Simulation summary

Crystal	Space group	System	Functional	Result
tetragonal ZrO2	P42/nmc	mode I cleavage on (001), tetragonal structure, cut between atomic planes 0.56 Å apart, O-terminated on both sides	DFT-r2SCAN	traction (at a rigid opening of 1.4 Å) 9.44 GPa; traction (at a rigid opening of 1.9 Å) 4.71 GPa; traction (at a rigid opening of 2.6 Å) 1.74 GPa; traction (at a rigid opening of 3.6 Å) 0.39 GPa
cubic Ir	Fm-3m	cleavage fracture on a (111) plane decorated with P_Ir substitutional defects, phosphorus sheet concentration 3.91/nm², equivalent to 1 in every 4 primitive planar cells, neutral supercell, split at an interlayer distance of 2.22 Å	DFT-r2SCAN	traction (at a rigid opening of 0.25 Å) 30.5 GPa; traction (at a rigid opening of 0.45 Å) 34.7 GPa; traction (at a rigid opening of 0.65 Å) 31.7 GPa; traction (at a rigid opening of 0.9 Å) 24.9 GPa; traction (at a rigid opening of 1.4 Å) 12.8 GPa; traction (at a rigid opening of 2.2 Å) 3.80 GPa
cubic TiN	Fm-3m	cleavage fracture on a (100) plane decorated with Ta_Ti substitutional defects, 2.79 Ta/nm² (1 per 4 in-plane primitive cells), charge-neutral cell, cleaved between planes 2.12 Å apart, Ti and N in the outermost layer of both faces	DFT-r2SCAN	traction (at a rigid opening of 0.25 Å) 29.8 GPa; traction (at a rigid opening of 0.38 Å) 32.3 GPa; traction (at a rigid opening of 0.45 Å) 31.9 GPa; traction (at a rigid opening of 0.65 Å) 27.2 GPa; traction (at a rigid opening of 0.9 Å) 19.1 GPa; traction (at a rigid opening of 1.4 Å) 7.40 GPa